Calculated properties

formula	space group	system	theory	remark	result
amorphous ternary oxide containing gallium and zinc in a mole ratio of 1 to 1	-	Ga atom (neighbours O at 1.93, 1.94, 1.99 and 2.11 Å; H at 1.55 Å; nearest metal Ga at 2.83 Å; 1.55 Å from the defect) at interstitial H (charge -1; as H on metal; nearest metals Ga at 1.5 Å, Zn at 2.1 Å, Ga at 2.7 Å, Zn at 2.9 Å and Ga at 3.1 Å)	r2SCAN	such values missed their lab check; a learned potential made the glass; usually not the lowest form at this charge	quadrupole coupling C_Q of ⁷¹Ga -35.6 MHz; field-gradient asymmetry η 0.27
tetragonal strontium titanium oxide	-	point defect Mn_Ti, charge -2, spin 5/2, about Ci symmetry, nucleus: O with 1 Ti at 1.81 Å, 1 Mn at 2.08 Å and 4 Sr at 2.66 to 2.85 Å, 2.08 Å from the atom with the most spin, mean of 6 alike	HSE06	some of the distortion may be the host's own	principal ¹⁷O hyperfine value (smallest in size) -8.70 MHz; principal ¹⁷O hyperfine value (middle in size) -8.80 MHz; principal ¹⁷O hyperfine value (largest in size) -11.7 MHz; core-polarization part of the isotropic ¹⁷O hyperfine coupling 0.33 MHz
reaction Hf(MeCp)2* + H* → Hf(MeCp)* + MeCpH* on Hf/N-terminated HfN(100)	-	MeCpH: 1-methylcyclopentadiene	harmonic transition-state theory on rev-vdW-DF2	this method missed its lab check on barriers; only an estimate, as no saddle converged	log10 of the forward rate constant in s⁻¹ (200 °C, per site at unit coverages) -4.5; log10 of the forward rate constant in s⁻¹ (300 °C, per site at unit coverages) -1.4; log10 of the forward rate constant in s⁻¹ (400 °C, per site at unit coverages) 0.8; log10 of the backward rate constant in s⁻¹ (300 °C, per site at unit coverages) 6.9
cleavage of the Al–P bond by HF in water for the Al(OH)2(H2O)-PH2 cluster model of AlP	-	3 additional explicit H₂O, etchant at 1 mol L⁻¹, path starting with binding of the new group at the metal center	ωB97M-V/C-PCM//B3LYP-D4	this method missed its lab check; no saddle was found, so a constrained structure stands in for it; includes the metal's uptake of water; the metal may hold too few waters	Gibbs energy of the third transition state relative to the separated reactants (Al-P breaks, 25 °C) -106.2 kJ/mol
2H-MoS2	P63/mmc	F on S's site next to N on S's site, 2H polytype, at the measured lattice, charge -1, Cs symmetry	r2SCAN	-	mean distance from N to 3 Mo neighbours (for the defect's N) 1.975 Å; mean distance from F to 2 Mo neighbours (for the defect's F) 2.190 Å; net spin moment 1 μB
RhSi	Pnma	Rh migration by the vacancy mechanism, self-diffusion, axes b < a < c, rich limits set by the pure elements or spontaneous vacancies, ignoring other compounds	r2SCAN	this method missed its lab check; diffusion in real samples may be far faster	activation energy of diffusion with equilibrium vacancies (Rh-rich) 5.78 eV; activation energy of diffusion with equilibrium vacancies (Si-rich) 4.09 eV
gas-phase oxygen atom transfer reaction IrCl3 + N2O → IrOCl3 + N2	-	-	transition-state theory with Eckart tunneling on CCSD(T)//ωB97X-D3(BJ)	the same calculation in ωB97M-V missed its lab check on rates; a large T1 diagnostic; needs a change of spin, so may be far slower; strong spin-orbit coupling is left out; a far lower saddle may exist; its basis overbinds saddles with such heavy atoms, so the barrier is probably too low	log10 of the rate constant in cm³ molecule⁻¹ s⁻¹ (100 °C, triplet path, high-pressure limit) -17.9; log10 of the rate constant in cm³ molecule⁻¹ s⁻¹ (200 °C, triplet path, high-pressure limit) -16.9; log10 of the rate constant in cm³ molecule⁻¹ s⁻¹ (300 °C, triplet path, high-pressure limit) -16.1; log10 of the rate constant in cm³ molecule⁻¹ s⁻¹ (400 °C, triplet path, high-pressure limit) -15.6
osmium	P6_3/mmc, hexagonal	lanthanum impurity atoms dissolved	optB86b-vdW on r²SCAN geometries	the same calculation in r2SCAN missed its lab check on differences between solutes; may not be converged with the cell's size; this route is in doubt	equilibrium activation energy of diffusion by vacancies, from its most stable site 4.73 eV
dicopper oxide	Pn-3m, cubic	H_i-Va_Cu associate, charge 0, C3v symmetry, local vibrational mode: the 4th highest of 5, mostly of atoms other than the defect's H, 2-fold degenerate, in a phonon gap	r2SCAN	its lab check passed, but had no case like this; may depend on the cell's size and k-points	isotope shift of the harmonic wavenumber (D in place of the defect's H) -7.5 cm-1; harmonic H/D wavenumber ratio (D in place of the defect's H) 1.016
H3O⁺-assisted cleavage of the Ge–O bond by HF in water for the Ge(OGeH3)(OH)2-OGeH3 cluster model of GeO2	-	reactants plus 3 explicit H2O, preformed etchant complex conc. 1 M, associative mechanism, alt. to lowest path found	ωB97M-V/SMD//B3LYP-D4	this method missed its lab check	Gibbs energy barrier at 25 °C (largest rise from the reactants or any minimum reached first) 33.9 kJ/mol
vapor-phase conversion of Ru(PF3)4 into RuH(CH3)(PF3)4 via CH4 oxidative addition	-	-	ωB97M-V//ωB97X-D3(BJ)	-	Eckart tunneling factor at the highest transition state (100 °C) 1.7; Eckart tunneling factor at the highest transition state (200 °C) 1.4; Eckart tunneling factor at the highest transition state (300 °C) 1.3; Eckart tunneling factor at the highest transition state (400 °C) 1.2
decomposition of HCl* to Cl* and H* on the (110) surface of Al3Ti, Al-terminated and precovered with 11.4 Cl per nm²	-	lateral cell area: 1.4 nm²	harmonic transition-state theory on RPBE//rev-vdW-DF2	the surface itself rearranges; the layer rearranges into a lower form than its reference; an adsorbed state may be short-lived; the layer has a lower arrangement that the search missed; counts from the reactant's rearranged layer; the top may be too high, as its layer is in a higher form than the reactant's; may include a further rebuilding of the surface	log10 of the forward rate constant in s⁻¹ (200 °C) 1.1; log10 of the forward rate constant in s⁻¹ (300 °C) 2.8; log10 of the forward rate constant in s⁻¹ (400 °C) 4.1; log10 of the backward rate constant in s⁻¹ (300 °C, per site at unit coverages) 3.3
monoclinic HfO2	P21/c	W on Hf's site next to interstitial H, charge 0, spin 1/2, about C1 symmetry, nucleus: Hf with 7 O at 2.04 to 2.25 Å, 3.31 Å from the atom with the most spin	PBEsol on HSE06 geometries	-	net spin on the atom (in its Voronoi cell) 0.002 electrons
normal Si-Si bond with an extra N atom near the interface of SiO2 on the (001) face of Si0.75Ge0.25 strained to Si	-	located in Si0.75Ge0.25, interface 1 at a distance of 1.6 Å	HSE06	one site in one model; its rebonding leaves an atom further out short of a bond; not checked against measurements	binding energy (positive if bound) relative to a free N atom (charge 0 before and after) 5.85 eV; binding energy (positive if bound) relative to a free N atom (Fermi level at the CBM of Si0.75Ge0.25) 6.31 eV
Al2O3 on arsenic-terminated (001) In0.5Ga0.5As	-	Al atom (bonded to 1 F at 1.71 Å and 4 O at 1.82 to 2.05 Å; bonded to the added F; 2.2 Å into the amorphous Al2O3 from the interface) at an As dangling bond (backed by one As, one Ga and one In) with added F (charge -1; spin moment 1 μB; 0.2 Å into the In0.5Ga0.5As from the interface) in a stack	PBEsol ΔSCF on HSE06 geometries	atoms' shifts narrowly missed their lab check; one small model of the interface; the alloy is an ordered stand-in; the mean of any spin-split line; the passivant doesn't stay bonded at the defect; the defect has rebonded away from its first site; the frozen core made Al's shifts 12% off in test molecules	core-level Al 2p binding-energy shift (relative to the same atom without the defect) -0.88 eV
amorphous Ga-Zn oxide (Ga:Zn = 1:2)	-	Zn atom (bonded to 4 O; 3.72 Å from the defect) at interstitial H (charge -1; as H on metal; nearest metals Zn at 1.6 Å, Zn at 1.6 Å, Ga at 3.0 Å, Zn at 3.5 Å and Zn at 3.6 Å)	r2SCAN	such values missed their lab check; a learned potential made the glass; usually not the lowest form at this charge; includes a lasting rearrangement of the glass	quadrupole coupling C_Q of ⁶⁷Zn 16.2 MHz; field-gradient asymmetry η 0.79